{"formula": "formation of PtH(SiH₃)(CH₃)₂(CO)₂ from Pt(CH₃)₂(CO)₂ and SiH₄ by gas-phase oxidative addition", "xc": "transition-state theory with Eckart tunneling on ωB97M-V//ωB97X-D3(BJ)", "remark": "this method missed its lab check on rates; may be far slower at low pressure", "log10 of the reaction efficiency k/k_coll at 100 °C in the high-pressure limit": -16.5, "log10 of the reaction efficiency k/k_coll at 200 °C in the high-pressure limit": -13.9, "log10 of the reaction efficiency k/k_coll at 300 °C in the high-pressure limit": -12.2, "log10 of the reaction efficiency k/k_coll at 400 °C in the high-pressure limit": -11.0}
{"formula": "formation of CoH(CH₂CHCH₂)(NH₂)(CO)₂ from Co(CH₂CHCH₂)(CO)₂ and NH₃ by gas-phase oxidative addition", "xc": "transition-state theory with Eckart tunneling on ωB97M-V//ωB97X-D3(BJ)", "remark": "this method missed its lab check on rates; may be far slower at low pressure", "log10 of the reaction efficiency k/k_coll at 100 °C in the high-pressure limit": -24.6, "log10 of the reaction efficiency k/k_coll at 200 °C in the high-pressure limit": -20.3, "log10 of the reaction efficiency k/k_coll at 300 °C in the high-pressure limit": -17.5, "log10 of the reaction efficiency k/k_coll at 400 °C in the high-pressure limit": -15.5}